optB88-vdW//PBE0-D3(BJ) gives the gas-phase reaction CH3CH(CH3)NCH2 → CH3CHCH2 + CH2NH (remark: not checked against measurements) a ΔH_298K of reaction of 89.7 kJ mol⁻¹.

PBE0-D3(BJ) predicts that the gas-phase reaction BiBr3 + NH3 → BiBr2(NH2) + HBr (remark: not checked against measurements) has a ΔH_298K for the reaction of 105.8 kJ mol⁻¹ and a ΔS(298 K, 1 bar) for the reaction of 15 J/(mol K).

ωB97M-V//ωB97X-D3(BJ) predicts that the insertion channel of the gas-phase SiCl2 + NbCl5 reaction leading to Nb(SiCl3)Cl4 (remark: this method missed its lab check on transition metals' reaction enthalpies) has a 298 K reaction enthalpy of -135.0 kJ mol⁻¹, a Gibbs free energy of the products relative to the reactants at 100 °C and 1 bar of -70.4 kJ mol⁻¹, a Gibbs free energy of the products relative to the reactants at 200 °C and 1 bar of -52.4 kJ mol⁻¹, a Gibbs free energy of the products relative to the reactants at 300 °C and 1 bar of -34.5 kJ mol⁻¹ and a Gibbs free energy of the products relative to the reactants at 400 °C and 1 bar of -16.6 kJ mol⁻¹.

ωB97M(2)//PBE0-D3(BJ) predicts that the gas-phase reaction Al(CH3)ClI → AlClI + CH3 (remark: not checked against measurements) has a ΔH_298K of reaction of 346.0 kJ mol⁻¹.

r2SCAN-D4//ωB97X-D3(BJ) predicts that the gas-phase abstraction Si(CH3)3(N(CH3)2) + OH → Si(CH2)(CH3)2(N(CH3)2) + H2O has a 298 K reaction enthalpy of -75.1 kJ mol⁻¹.

PBE0-D3(BJ) gives the gas-phase reaction Lu(OiPr)3 → Lu(OH)(OiPr)2 + propene (remark: not checked against measurements) a ΔH_298K for the reaction of 72.7 kJ mol⁻¹ and a ΔS(298 K, 1 bar) for the reaction of 180 J/(mol K).

ωB97M(2)//PBE0-D3(BJ) predicts that the gas-phase reaction Hf(NEtMe)4 + HF → HfF(NEtMe)3 + HNEtMe (remark: not checked against measurements) has a ΔH_298K for the reaction of -122.0 kJ mol⁻¹.

ωB97M-V//ωB97X-D3(BJ) gives the reaction of RhCl(PF3)2 with Si2H6 to form Rh(SiH3)(PF3)2 and SiH3Cl in the gas phase (remark: not checked against measurements) a 298 K reaction enthalpy of -53.3 kJ mol⁻¹, a Gibbs free energy of the products relative to the reactants at 100 °C and 1 bar of -53.8 kJ mol⁻¹, a Gibbs free energy of the products relative to the reactants at 200 °C and 1 bar of -54.0 kJ mol⁻¹, a Gibbs free energy of the products relative to the reactants at 300 °C and 1 bar of -54.2 kJ mol⁻¹ and a Gibbs free energy of the products relative to the reactants at 400 °C and 1 bar of -54.4 kJ mol⁻¹.

ωB97M-V//PBE0-D3(BJ) gives the gas-phase reaction AlH2Cl → AlH + HCl (remark: not checked against measurements) a ΔH_298K for the reaction of 270.7 kJ mol⁻¹, a Gibbs free energy of reaction at 298 K and 1 bar of 235 kJ mol⁻¹, a Gibbs free energy of reaction at 500 K and 1 bar of 210 kJ mol⁻¹ and a Gibbs free energy of reaction at 700 K and 1 bar of 185 kJ mol⁻¹.

r2SCAN-D4//PBE0-D3(BJ) predicts that the gas-phase reaction SiF(CH3)3 → C2H6 + SiFCH3 (remark: not checked against measurements) has a ΔH_298K of reaction of 271.8 kJ mol⁻¹.

r2SCAN-D4//PBE0-D3(BJ) gives the gas-phase reaction Al(OEt)3 + H2S → Al(OEt)2(SH) + EtOH (remark: not checked against measurements) a ΔH_298K for the reaction of 22.1 kJ mol⁻¹.

RPBE//PBE0-D3(BJ) predicts that the gas-phase reaction WO2I → WOI + O (remark: not checked against measurements) has a ΔH_298K of reaction of 696.3 kJ mol⁻¹.